{"compound": "Si", "space_group": "Fd-3m", "system": "interstitial platinum at an extrinsic stacking fault (ESF) on the (111) plane, in the q = 0 charge state", "method": "r2SCAN (VASP)", "Pt Bader charge (most energetically favorable site at or next to the fault plane) [e]": -1.4, "minimum Pt–Si separation for the most stable site at or adjacent to the fault [Å]": 2.389, "Bader charge on Pt in the bulk-like region far from the fault [e]": -1.4, "smallest platinum–silicon separation well away from the fault [Å]": 2.399, "relaxation volume far from the fault [Å3]": 14.0}
{"compound": "ordered Hf0.5Zr0.5O2", "space_group": "Pc", "system": "Hf-site Pt, polar orthorhombic phase, Hf and Zr in alternate (001) planes, charge 0, atom: Pt with 6 O at 2.00 to 2.11 Å, part of the defect", "method": "r²SCAN", "ground-state partial charge on platinum from Bader analysis [e]": 1.52}